Simulation summary

Within PBEsol + Boltzmann transport with a constant mean free path, the Mg-Ga compound MgGa (space group #88) (after r2SCAN structural relaxation) (remark: not checked against measurements) is found to have a [ρ(B) − ρ(0)]/ρ(0) (orbital, B ⊥ J, mean of three axes, Bλ = 100 T nm) of 4.1 %, a [ρ(B) − ρ(0)]/ρ(0) (orbital, B ⊥ J, mean of three axes, Bλ = 1000 T nm) of 69 %, an ordinary (orbital) longitudinal magnetoresistance averaged over three axes at a field–mean-free-path product of 100 T nm of 2.6 % and an ordinary (orbital) longitudinal magnetoresistance averaged over three axes at a field–mean-free-path product of 1000 T nm of 33 %.